Calculated properties

compound; symmetry; functional; remark; computed energy difference ΔE (absorption onset minus band gap) [eV]; photon energy at which the direct absorption coefficient reaches 10 μm⁻¹ [eV]; α_dir(589 nm) [per μm]; ideal PCE at 0.5 μm absorber thickness (direct transitions only) [%]
TlIn2PuI6; R3; r2SCAN+rVV10 shifted to the HSE06 gap; -; 0.17; 4.01; 0.39; 15.6
RhTeCl; C2/m; r2SCAN+rVV10 shifted to the HSE06 gap; -; 0.18; 2.20; 7.8; 24.4
Sr2FeTeO6; P-1; r2SCAN+U shifted to the HSE06 gap; -; 1.38; 4.55; 0.00; 3.2
VO2; P21/c; r2SCAN+U shifted to the HSE06 gap; -; 0.22; 2.31; 0.94; 19.4
Ni5O4(AsO4)2; C2; r2SCAN+U shifted to the HSE06 gap; -; 0.35; 1.58; 0.75; 20.2
Rb2Cd2Po2S; C2/m; r2SCAN shifted to the HSE06 gap + SOC; -; 0.14; 2.00; 11; 29.9
Ba3PdSn2O9; P-3m1; r2SCAN shifted to the HSE06 gap; -; 0.14; 2.79; 4.8; 23.0
CsLi2AcBi2; P-3m1; r2SCAN+rVV10 shifted to the HSE06 gap; -; 0.33; 1.82; 41; 24.4
Rb3CeHo3Se8; R-3m; r2SCAN+rVV10 shifted to the HSE06 gap; 4f levels left out; 0.42; 2.57; 0.16; 14.3
BaLa2IrO6(O2); P2/m; r2SCAN shifted to the HSE06 gap; -; 0.04; 2.20; 3.1; 20.1
TlTaBr6; C2/c; r2SCAN+rVV10 shifted to the HSE06 gap; -; 0.18; 2.89; 0.00; 9.3
SrCuSbS3; Pbam; r2SCAN shifted to the HSE06 gap; -; 0.29; 2.73; 0.10; 15.4
K2NdHoTe4; P2/m; r2SCAN+rVV10 shifted to the HSE06 gap; 4f levels left out; 0.80; 2.82; 0.12; 9.6
In2TiCl5; Cm; r2SCAN+U+rVV10 shifted to the HSE06 gap; -; 0.20; 3.56; 0.00; 5.1
hexagonal MnScO3; -; r2SCAN+U shifted to the HSE06 gap; -; 0.02; 4.18; 0.00; 8.1
CsTl2BS3; P21/m; r2SCAN+rVV10 shifted to the HSE06 gap; -; 0.21; 3.28; 0.00; 8.2